Q: What does PBEsol give for the (110) surface plane of Mn2FePdNi2 (P4mm, #99) (3.9 Å thick film)?
A: The WF is 4.57 eV.